{"compound": "tetragonal Ti5NbRh4", "space_group": "P4/mmm", "method": "r2SCAN meta-GGA", "ε1 at 633 nm": 1.0, "optical dielectric constant (imaginary part, 633 nm)": 17}